the reaction cyclo[CCHCHCHCH]* → CHCHCHCHC* on Al/Ni-terminated NiAl(110) / harmonic transition-state theory on RPBE//rev-vdW-DF2 / log10(kf/s⁻¹) at 200 °C: 0.3 / log10(kf/s⁻¹) at 300 °C: 2.5 / log10(kf/s⁻¹) at 400 °C: 4.1 / log₁₀ of the backward rate constant kb (s⁻¹) at 300 °C: 3.6
e + ClO2F → O + ClOF+ + 2e (dissociative ionization, gas phase) / B2GP-PLYP-D3(BJ)//ωB97X-D3(BJ) (remark: not checked against measurements) / thermochemical threshold at 0 K: 13.76 eV
amorphous In-Zn oxide (In:Zn = 1:1), O atom (neighbours Zn at 1.93 Å (which has 4 O), Zn at 1.95 Å (4 O), Zn at 1.96 Å (3 O), In at 2.29 Å (6 O); 3.34 Å from the defect) at an O vacancy (charge +1; the missing O was bonded to 1 In and 2 Zn; nearest metals Zn at 1.7 Å, Zn at 1.9 Å, In at 2.4 Å, In at 3.4 Å and Zn at 3.6 Å) / LAK on r2SCAN geometries (remark: not checked against measurements; a learned potential made the glass; it may ionize in a larger cell; this form is never the stable one in HSE06) / one-third of the trace of the ¹⁷O hyperfine tensor: -36.9 MHz / ¹⁷O HFC tensor principal value of least magnitude: -27.6 MHz / principal ¹⁷O hyperfine coupling constant of intermediate magnitude: -27.8 MHz / principal ¹⁷O hyperfine coupling constant of largest magnitude: -55.3 MHz
H atom transfer from adsorbed C2H6 to the Si-terminated CoSi2(111) surface, leaving C2H5* / r2SCAN+rVV10//rev-vdW-DF2 (remark: the same calculation in rev-vdW-DF2 missed its lab check) / barrier height from the adsorbed reactant to the transition state: 1.07 eV / apparent activation barrier, referenced to the gas-phase reactant: 0.87 eV